Simulation summary

compound, system, method, remark, Hf 4f7/2 BE shift from the substrate signal [eV]
"HfO2(-111) (monoclinic, clean surface)", "surface Hf atom (bonded to 6 O and H, and to C of the adsorbate; 1.5 Å below the adsorbate-free surface's top heavy atom) beside intact adsorbed HfCp(NMe2)3, at a coverage of 0.76/nm²", HSE06 ΔSCF on r2SCAN+rVV10 geometries, "its lab check passed, but had no case like this; less sure for a transition metal in a compound", 0.05